With r2SCAN+rVV10, we obtain for KNaPbS2 (potassium sodium lead sulfide) (C2/m, no. 12) a hole mass (at 14° from a) of 1.7 m_e, a hole mass (along b) of 2.3 m_e and a hole mass (at 14° from the normal to the ab plane) of 8.1 m_e.
Calculations on Cu2MgSn3S8 (copper magnesium tin sulfide) (R-3m, no. 166) with r2SCAN meta-GGA yield a hole mass (in the ab plane) of 0.93 m_e and a hole mass (along c) of 1.6 m_e.
Calculations on ZnGaCrO4 (zinc gallium chromium oxide) (Imma, no. 74) with r2SCAN+U yield a hole mass (along b) of 3.0 m_e, a hole mass (along a) of 14 m_e and a hole mass (along c) of 20 m_e.
Calculations on Ca2LuWO6 (calcium lutetium tungsten oxide) (C2/m, no. 12) with r2SCAN+U yield a hole mass (along c) of 3.3 m_e and a hole mass (along b) of 4.0 m_e.
Calculations on TlMgInCl6 (thallium magnesium indium chloride) (P-31c, no. 163) with r2SCAN+rVV10 yield a hole mass (in the ab plane) of 1.4 m_e and a hole mass (along c) of 0.55 m_e.
With r2SCAN+rVV10, we obtain for ordered SnSe1.5S0.5 (Pm, no. 6) a hole mass (along b) of 0.39 m_e, a hole mass (at 21° from [10−1]) of 1.4 m_e and a hole mass (at 18° from [101]) of 3.9 m_e.
With r2SCAN meta-GGA, we obtain for Sr2GdRuO6 (C2/m) a hole mass (normal to the bc plane) of 2.2 m_e, a hole mass (along c) of 5.2 m_e and a hole mass (along b) of 5.3 m_e.
With r2SCAN+U, we obtain for MgGaVO4 (magnesium gallium vanadium oxide) (P41, no. 76) a hole mass (along c) of 26 m_e.
Calculations on Ba2Y2Mn4O11 (barium yttrium manganese oxide) (Cmmm, no. 65) with r2SCAN+U yield a hole mass (along a) of 0.31 m_e and a hole mass (along c) of 2.4 m_e.
With r2SCAN+U+rVV10, we obtain for NiSO4 (P21/m) a hole mass (along b) of 3.2 m_e, a hole mass (at 7° from [10−1]) of 3.9 m_e and a hole mass (at 5° from [101]) of 10 m_e.
With r2SCAN meta-GGA, we obtain for IrAsSe (Pca21, no. 29) a hole mass (along a) of 0.55 m_e, a hole mass (along c) of 0.61 m_e and a hole mass (along b) of 0.64 m_e.
Calculations on YVO4 (I41/amd) with r2SCAN meta-GGA yield a hole mass (in the ab plane) of 3.5 m_e and a hole mass (along c) of 7.0 m_e.
Calculations on NiCo3Cr8S16 (nickel cobalt chromium sulfide) (R3m, no. 160) with r2SCAN meta-GGA yield a hole mass (in the ab plane) of 5.6 m_e and a hole mass (along c) of 6.1 m_e.
With r2SCAN+U+rVV10, we obtain for NaIn2TiI6 (sodium indium titanium iodide) (P1, no. 1) a hole mass (at 9° from [01−1]) of 1.8 m_e, a hole mass (at 22° from the normal to the bc plane) of 2.5 m_e and a hole mass (at 2° from [111]) of 20 m_e.
Calculations on SrBiAuTe3 (strontium bismuth gold telluride) (P21/m, no. 11) with r2SCAN+rVV10 yield a hole mass (along b) of 0.25 m_e, a hole mass (along a) of 3.2 m_e and a hole mass (normal to the ab plane) of 48 m_e.
Calculations on NaCuMgSe2 (sodium copper magnesium selenide) (P2/c, no. 13) with r2SCAN meta-GGA yield a hole mass (along b) of 1.0 m_e, a hole mass (at 12° from the normal to the ab plane) of 1.1 m_e and a hole mass (at 12° from a) of 2.0 m_e.
Calculations on La2BiRhO6 (P21/c) with r2SCAN meta-GGA yield a hole mass (along b) of 2.5 m_e, a hole mass (at 3° from the normal to the ab plane) of 3.0 m_e and a hole mass (at 3° from a) of 4.0 m_e.
With r2SCAN+rVV10, we obtain for Ba5Fe4S11 (Pmn21) a hole mass (along b) of 1.1 m_e, a hole mass (along a) of 2.4 m_e and a hole mass (along c) of 6.1 m_e.
With r2SCAN+rVV10, we obtain for PtSnSe4 (platinum tin selenide) (P2/m, no. 10) a hole mass (at 4° from c) of 0.20 m_e, a hole mass (at 4° from the normal to the bc plane) of 1.1 m_e and a hole mass (along b) of 1.7 m_e.
With r2SCAN+rVV10, we obtain for Nd2(C3H2O6)3·6H2O (R32, no. 155) a hole mass (in the ab plane) of 5.5 m_e and a hole mass (along c) of 2.3 m_e.
Calculations on Na2Ce2US6 (sodium cerium uranium sulfide) (C2/m, no. 12) with r2SCAN+rVV10 yield a hole mass (along b) of 26 m_e and a hole mass (along a) of 34 m_e.
Calculations on Ra2Fe(HP2O7)(P2O7) (P1) with r2SCAN+U yield a hole mass (at 17° from [101]) of 7.4 m_e and a hole mass (at 9° from [110]) of 23 m_e.
Calculations on C5H10N3O4P (P-1) with r2SCAN+rVV10 yield a hole mass (along b) of 4.5 m_e.
With r2SCAN meta-GGA, we obtain for Na3PdH5 (P4/mbm) a hole mass (in the ab plane) of 0.87 m_e and a hole mass (along c) of 2.2 m_e.
Calculations on Li3BiMnO6 (lithium bismuth manganese oxide) (C2, no. 5) with r2SCAN+U yield a hole mass (at 15° from c) of 9.6 m_e and a hole mass (across that direction) of 18 m_e.
Calculations on Cs3(SeO4)2 (C2, no. 5) with r2SCAN meta-GGA yield a hole mass (at 4° from [10−1]) of 10 m_e and a hole mass (at 15° from [101]) of 22 m_e.
Calculations on C11H23FeN2SSi2 (P-1, no. 2) with r2SCAN+rVV10 yield a hole mass (along a) of 14 m_e.
Calculations on Hf2N2S (Immm, no. 71) with r2SCAN meta-GGA yield a hole mass (along b) of 0.37 m_e, a hole mass (along a) of 0.41 m_e and a hole mass (along c) of 8.0 m_e.
With r2SCAN+rVV10, we obtain for BaSrGeS4 (P21/m, no. 11) a hole mass (along b) of 0.30 m_e, a hole mass (at 11° from the normal to the bc plane) of 3.8 m_e and a hole mass (at 11° from c) of 7.7 m_e.
Calculations on LiCaMoF6 (P42nm) with r2SCAN+U yield a hole mass (in the ab plane) of 27 m_e.
Calculations on LiPuCl5 (C2/c) with r2SCAN+rVV10 yield a hole mass (at 10° from a) of 3.2 m_e, a hole mass (along b) of 7.7 m_e and a hole mass (at 10° from the normal to the ab plane) of 18 m_e.
Calculations on Cs2CeCu2Se4 (cesium cerium copper selenide) (C2/m, no. 12) with r2SCAN+rVV10 yield a hole mass (along b) of 0.49 m_e and a hole mass (along a) of 9.5 m_e.